With r²SCAN, we obtain for Zr2AuN (space group Cmcm) a (ρλ)_max (worst transport axis) of 43.7 ×10⁻¹⁶ Ω m².